[r2SCAN+U] PbCuCo2F8 (Cmmm): magnitude of ms(Cu) with SOC = 0.77 Bohr magnetons, magnitude of ms(Co) with SOC = 2.63 Bohr magnetons
[r2SCAN+rVV10] Tl2YUSe4 (P2/m): electron band mass = 0.65 m_0
[r²SCAN] VCu (P21/m): V 3d electron count per atom (filled states) = 4.0, vanadium 3d band centre (filled states only, Fermi level at zero) = -1.87 eV, Cu 3d electron count per atom (filled states) = 9.7, copper 3d band centre (filled states only, Fermi level at zero) = -3.58 eV
[r²SCAN] Mo3S3Br (R-3): crystallographic density Dx = 5.53 g/cm3
[r2SCAN + SOC] Cs2YbFe(CN)6 (Fm-3m): magnitude of the valence-band spin splitting = 0.00 meV, valence-band spin-splitting coefficient α = 0.00 eV Å, conduction-band split-off energy = 0.061 eV, conduction band spin-splitting energy = 0.00 meV, k-linear conduction-band spin-splitting coefficient = 0.00 eV Å
[r2SCAN+rVV10] K2NiAs2 (Cmcm): electron band mass = 0.31 m_0
[r²SCAN] KCdClF2 (P4/mmm): electron band mass = 0.41 m_0
[r²SCAN] Ce2Rh2Tl (P4/mbm): Ce–Rh nearest-neighbor distance = 2.79 Å, Rh–Tl nearest-neighbor distance = 3.00 Å